Simulation summary

Crystal	Space group	Case	Method	Remark	Result
Ba3KNb4O12	P4/mmm	C_O (site 3 of 3), 1 of 24 replaced	SCAN+rVV10	doubtful: it includes the strain energy of another functional's geometry	substitution energy 6.27 eV
(0 0 1) rock-salt PuSb surface	-	9.2-Å-thick slab	mTASK	-	work function 3.54 eV
rock-salt SnTe	Fm-3m	Cl substituting for Te, 1 in 16	r2SCAN	-	lattice constant a 6.365 Å; mean distance from the doped site to its 6 nearest neighbours 3.209 Å; change in volume per atom -0.241 %
Ca2Pd3Sb4	I4/mmm	Pd_i^{×}, vs. pure elements, 36 atoms/cell	OFR2	doubtful: it includes the strain energy of another functional's geometry	defect formation energy 0.03 eV